Computed values

spinel Si3N4 by DFT (LDA) (remark: doubtful: it includes the strain energy of another functional's geometry) => relative energy vs. the P63/m polymorph 69.42 meV per atom